DFT results

DFT-r2SCAN predicts that Co2Pt3Ni2 (space group R3m) (remark: doubtful: it includes the strain energy of another functional's geometry) has an enthalpy of formation of -0.01 eV per atom.

SOGGA predicts that HfCo₂NiSi₅ (space group P3m1) (-0.8% uniaxial strain along [0001]) has a volume per atom of 13.6 Å³/atom.

HSE06+D3 gives As₂S₂Se (space group R-3m) a volume per atom of 21.2 Å³/atom.

DFT-PBEsol predicts that Hg₃Zn₅S₆Se₂ (space group P3m1) has an enthalpy of formation of -0.52 eV per atom.